Calculated properties

r2SCAN run on luzonite-type Ga0.75Al0.25As, chlorine interstitial defect, alloy with ordered site occupancies finished: Bader charge of the Cl atom (defect charge +1) = -0.73 e, Bader charge of the Cl atom (defect charge -1) = -0.88 e